Simulation summary

the adsorbed (CH3)2NNH2 species on the N-terminated (10-11) facet of ε-phase TaN was studied in optB88-vdW//rev-vdW-DF2 (remark: the same calculation in rev-vdW-DF2 missed its lab check on binding energies), where its harmonic free energy of adsorption at 10 Pa (200 °C) equals -0.74 eV, its harmonic free energy of adsorption at 10 Pa (300 °C) equals -0.47 eV and its harmonic free energy of adsorption at 10 Pa (400 °C) equals -0.19 eV.